Calculated properties

[rev-vdW-DF2] Ge3TeSSe4 (P3m1), on the lattice of Pt3TeSSe4: calculated bandgap = 0.00 eV
[GW (G₀W₀@PBE)] W3MoSe6Te2 (Pmm2), +6.75% shear strain between [010] and [001]: calculated bandgap = 1.24 eV
[HSE06 hybrid DFT] Co2BiAsS2 (P21, #4), constrained to the Ir2BiAsS2 lattice: calculated bandgap = 1.07 eV
[revPBE0] Hg4Mg2SeTe5 (Cm, #8): calculated bandgap = 1.27 eV